DFT results

## antipolar o-ZrO$_{2}$ (Pbca) with Ti substituted at 25% of the cation sites, fully relaxed Zr$_{24}$Ti$_{8}$O$_{64}$ supercell, one special quasi-random structure
HSE06 on r2SCAN+rVV10 geometries results
remark: not checked against measurements
total energy difference with respect to the polar Pca2_1 polymorph: 26.7 meV per formula unit

## Ge-doped t-Hf$_{0.5}$Zr$_{0.5}$O$_{2}$ (P42/nmc) with 6.25% cation substitution and 1.56% of O sites vacant, the vacancies left uncompensated, fully relaxed Hf$_{15}$Zr$_{15}$Ge$_{2}$O$_{63}$ supercell, one special quasi-random structure
r2SCAN+rVV10 results
remark: this method missed its lab check; the tetragonal cell is distorted, and is tetragonal only on average
total energy difference with respect to the polar Pca2_1 polymorph: 1.8 meV per formula unit

## monoclinic P21/c Hf$_{0.5}$Zr$_{0.5}$O$_{2}$ with 6.25% Sc substitution on the cation sublattice and, on the O sublattice, 1.56% charge-compensating plus 3.12% uncompensated vacancies, fully relaxed Hf$_{15}$Zr$_{15}$Sc$_{2}$O$_{61}$ supercell, one special quasi-random structure
DFT-r2SCAN results
remark: not checked against measurements
total energy difference with respect to the polar Pca2_1 polymorph: -40.9 meV per formula unit

## tetragonal (P42/nmc) ZrO2 with Ti on 9.38% of the cation sites, stress-free, one quasi-random Zr29Ti3O64 cell
HSE06 on r2SCAN+rVV10 geometries results
remark: the same calculation in r2SCAN+rVV10 missed its lab check
total energy difference with respect to the polar Pca2_1 polymorph: 11.1 meV per formula unit

## tetragonal (P42/nmc) ZrO2 with Ga on 6.25% of the cation sites and compensating vacancies on 1.56% of the O sites, stress-free, one quasi-random Zr30Ga2O63 cell
r2SCAN+rVV10 results
remark: this method missed its lab check
total energy difference with respect to the polar Pca2_1 polymorph: -5.0 meV per formula unit

## antipolar orthorhombic (Pbca) Hf0.5Zr0.5O2 with Ge on 3.12% of the cation sites and uncompensated vacancies on 3.12% of the O sites, stress-free, one quasi-random Zr16Hf15GeO62 cell
r2SCAN+rVV10 results
remark: not checked against measurements
total energy difference with respect to the polar Pca2_1 polymorph: -5.0 meV per formula unit

## orthorhombic antipolar ZrO$_{2}$ (space group No. 61, Pbca) containing magnesium on 3.12% of its cation sites and charge-balancing oxygen vacancies on 1.56% of its O sites, fully relaxed Zr$_{31}$MgO$_{63}$ supercell, one special quasi-random structure
DFT-PBEsol results
remark: not checked against measurements
total energy difference with respect to the polar Pca2_1 polymorph: -8.2 meV per formula unit

## Al/Nb-codoped HfO$_{2}$ in the antipolar Pbca phase, 6.25 cation% Al and 6.25 cation% Nb, fully relaxed Hf$_{28}$Al$_{2}$Nb$_{2}$O$_{64}$ supercell, one special quasi-random structure
HSE06 on r2SCAN+rVV10 geometries results
remark: not checked against measurements
total energy difference with respect to the polar Pca2_1 polymorph: 10.6 meV per formula unit